Calculated properties

Q: What does PBEsol give for the (11-20) surface plane of VNi2Be (P63/mmc, #194) (spin-paired calculation)?
A: The E_surf is 2.67 J/m^2.

Task: estimate the r²SCAN result for the (1 1 1) surface plane of Ni2GeSe (Pmma, #51) (remark: on (111), next to Ni).
Answer: H2 dissociation barrier starting from the gas-phase molecule at the r2SCAN level 0.28 eV and ETS(H2 dissociation, r²SCAN) 0.28 eV

Q: What does r2SCAN+rVV10 give for the (100) surface of SnNb2AsO7F (Pc)?
A: The E_surf is 0.26 J/m^2.

Q: What does r²SCAN give for ScPtGe (Pnma, #62)?
A: The net magnetic moment μ is 0.00 μB per atom.